First-principles data

Crystal & Symmetry & Case & Functional & Remark & Result \\
\hline
otherwise unpassivated GaN(10-10) surface & - & reaction H2(g) + Cl* → H* + HCl(g) (exchange with a surface group; the molecule's H atom bonds to the surface group's Cl atom, and the rest of the molecule stays on the surface) at a surface Ga atom, neighbouring N capped by H, 1.32 nm² simulation cell & HSE06-D3(BJ)//r2SCAN+rVV10 & not checked against measurements; the products lie above the transition state; the saddle covers only part of the step & activation energy from the adsorbed state 0.67 eV; ΔE‡ measured from the infinitely separated reactants 0.46 eV; overall activation energy, largest rise from any state to a later one, with desorption included 1.44 eV \\
HfB2 & #191 & C bound to the B vacancy & PBEsol on rescaled r2SCAN geometries & not checked against measurements & log10 of the vacancy concentration per host atom required to trap 50% of the C at 100 °C -87.5; log10 of the vacancy concentration per host atom required to trap 50% of the C at 400 °C -48.6; log10 of the vacancy concentration per host atom required to trap 50% of the C at 800 °C -30.6 \\
zinc blende CdTe & - & interstitial titanium atom (Ti_i) & HSE06 & a lower state may be missing; spin-orbit coupling matters here, and is left out; less sure for a partly filled d or f shell; a charge may not be stable; this method missed its lab check & transition level ε(+3/+2) measured from the VBM 0.24 eV; transition level ε(+3/+2) measured down from the CBM 1.34 eV \\
Al8SbAs7 & F-43m & In on Al's site, an ordered alloy, on the 16e site with 4 As neighbours at a mean 2.48 Å & DD-RSH-CAM & - & nearest-neighbour distance dNN of In (neighbour: As), charge 0 2.62 Å; displacement of In from the lattice site in charge state 0 0.02 Å \\